{"compound": "amorphous InGaZnO4 of low density (5.53 g/cm³)", "system": "In atom (bonded to 5 O at 2.03 to 2.40 Å), defect-free, quenched sample 1", "method": "r2SCAN with semicore states", "remark": "such values missed their lab check, which had only other elements; a learned potential made the glass; the sign means little, as η is near 1", "¹¹⁵In quadrupole coupling C_Q (eQV_zz/h) [MHz]": 284}